At the LAK on r2SCAN geometries level, an In atom (bonded to 5 O; to 4 O without the defect; 2.72 Å from the defect) at an O vacancy holding one H (charge -1; as H on metal; the missing O was bonded to 4 In; nearest metals In at 1.9 Å, In at 2.0 Å, In at 2.5 Å, In at 2.7 Å and Ga at 3.6 Å) in low-density a-InGaZnO4 model with ρ = 5.53 g·cm⁻³ (remark: such values missed their lab check, which had only other elements; a learned potential made the glass; metals trap two of the electrons, and in HSE06 such forms are almost never as stable as charge +1; includes a lasting rearrangement of the glass; the sign means little, as η is near 1) shows a quadrupole coupling C_Q of ¹¹⁵In of 171 MHz.